Simulation summary

Within r²SCAN+rVV10, Ba3CaTe4 (space group P2/c) is found to have an elastic constant C46 of 10.7 GPa.
orthorhombic BiMgSr2Sb (space group No. 36) was studied in r²SCAN+rVV10, where its elastic constant C44 equals 17.3 GPa, its elastic constant C55 equals 28.7 GPa and its elastic constant C66 equals 31.6 GPa.
Within r²SCAN, Ni5Ga3 (space group Cmmm) is found to have an elastic constant C44 of 88.0 GPa, an elastic constant C55 of 98.5 GPa and an elastic constant C66 of 111 GPa.
Within r²SCAN, orthorhombic Ga2SrBa2Si2 (space group No. 71) is found to have an elastic constant C11 of 102 GPa, an elastic constant C12 of 13.1 GPa, an elastic constant C13 of 17.9 GPa, an elastic constant C22 of 70.7 GPa, an elastic constant C23 of 21.5 GPa and an elastic constant C33 of 65.6 GPa.
tetragonal SnCd2SiP4 (space group No. 82) was studied in r²SCAN, where its elastic constant C11 equals 108 GPa, its elastic constant C12 equals 54.0 GPa, its elastic constant C13 equals 58.6 GPa, its elastic constant C33 equals 98.2 GPa, its elastic constant C44 equals 49.0 GPa and its elastic constant C66 equals 46.3 GPa.
monoclinic Fe2Cs6O5 (space group No. 8) was studied in r²SCAN+U+rVV10, where its elastic constant C46 equals 7.8 GPa.
Within r²SCAN, orthorhombic AuCaSr2 (space group No. 63) is found to have an elastic constant C44 of 2.0 GPa, an elastic constant C55 of 11.0 GPa and an elastic constant C66 of 7.6 GPa.
Within r²SCAN, monoclinic IrSbS (space group No. 14) is found to have an elastic constant C46 of -21.0 GPa.
orthorhombic ZrScP (space group No. 62) was studied in r²SCAN, where its elastic constant C44 equals 78.9 GPa, its elastic constant C55 equals 65.8 GPa and its elastic constant C66 equals 100 GPa.
orthorhombic GaPdYb (space group No. 62) was studied in r²SCAN, where its elastic constant C11 equals 109 GPa, its elastic constant C12 equals 62.5 GPa, its elastic constant C13 equals 64.7 GPa, its elastic constant C22 equals 129 GPa, its elastic constant C23 equals 94.8 GPa and its elastic constant C33 equals 128 GPa.
Within r²SCAN+rVV10, SiTe (space group Cm) (remark: elastically unstable) is found to have an elastic constant C11 of 36.8 GPa, an elastic constant C12 of 17.5 GPa, an elastic constant C13 of 27.4 GPa, an elastic constant C22 of 24.4 GPa, an elastic constant C23 of 2.3 GPa and an elastic constant C33 of 60.7 GPa.
Within r²SCAN+rVV10, monoclinic C12H16Cu3N16O2 (space group No. 12) is found to have an elastic constant C44 of 28.6 GPa, an elastic constant C55 of 12.2 GPa, an elastic constant C66 of 13.0 GPa, an elastic constant C15 of 7.8 GPa, an elastic constant C25 of 7.0 GPa and an elastic constant C35 of 3.3 GPa.
Within r²SCAN, monoclinic Au2IrBa8 (space group No. 12) is found to have an elastic constant C11 of 23.2 GPa, an elastic constant C12 of 12.9 GPa, an elastic constant C13 of 10.8 GPa, an elastic constant C22 of 23.7 GPa, an elastic constant C23 of 12.6 GPa and an elastic constant C33 of 26.2 GPa.
Within r²SCAN, Hf3VP4 (space group P3m1) is found to have an elastic constant C11 of 223 GPa, an elastic constant C12 of 80.1 GPa, an elastic constant C13 of 88.3 GPa, an elastic constant C33 of 248 GPa, an elastic constant C44 of 131 GPa and an elastic constant C14 of 2.7 GPa.
monoclinic KHoC2O6 (space group No. 15) was studied in r²SCAN, where its elastic constant C46 equals 4.9 GPa.
triclinic BaSc2Se4O12 (space group No. 2) was studied in r²SCAN, where its elastic constant C44 equals 26.6 GPa, its elastic constant C55 equals 21.5 GPa, its elastic constant C66 equals 27.3 GPa, its elastic constant C14 equals -2.0 GPa, its elastic constant C15 equals 0.1 GPa and its elastic constant C16 equals 4.7 GPa.
Within r²SCAN, cubic RhNi4Hf (space group No. 216) is found to have an elastic constant C11 of 357 GPa, an elastic constant C12 of 149 GPa and an elastic constant C44 of 112 GPa.
Within r²SCAN, LuBiO4 (space group I41/a) (remark: elastically unstable) is found to have an elastic constant C16 of -40.1 GPa.
Within r²SCAN, cubic Zn6Ba4F19 (space group No. 197) is found to have an elastic constant C11 of 102 GPa, an elastic constant C12 of 44.5 GPa and an elastic constant C44 of 27.7 GPa.
CH6MnN10 (space group P21/c) was studied in r²SCAN+rVV10, where its elastic constant C46 equals 3.2 GPa.
Within r²SCAN, orthorhombic Ir6MnTi5 (space group No. 71) is found to have an elastic constant C11 of 336 GPa, an elastic constant C12 of 170 GPa, an elastic constant C13 of 181 GPa, an elastic constant C22 of 374 GPa, an elastic constant C23 of 177 GPa and an elastic constant C33 of 345 GPa.
Within r²SCAN, rhombohedral Fe8NbZr3 (space group No. 160) is found to have an elastic constant C11 of 264 GPa, an elastic constant C12 of 85.8 GPa, an elastic constant C13 of 78.7 GPa, an elastic constant C33 of 271 GPa, an elastic constant C44 of 82.2 GPa and an elastic constant C14 of -9.6 GPa.
Within r²SCAN, monoclinic Cu2Si (space group No. 15) is found to have an elastic constant C46 of 1.6 GPa.
Mg7Ga4 (space group P-6m2) was studied in r²SCAN, where its elastic constant C11 equals 108 GPa, its elastic constant C12 equals 26.2 GPa, its elastic constant C13 equals 31.7 GPa, its elastic constant C33 equals 74.6 GPa and its elastic constant C44 equals 26.9 GPa.